Calculated properties

[r2SCAN+U] CoNiLi3O5 in No. 2: E_form = -1.61 eV/atom
[r2SCAN+rVV10] Rb2C15O3 in No. 174: E_form = -0.52 eV/atom
[DFT-r2SCAN] MnSrO3 in No. 12: E_form = -2.62 eV/atom
[DFT-r2SCAN] In4Ni2Lu5 in No. 55: E_form = -0.57 eV/atom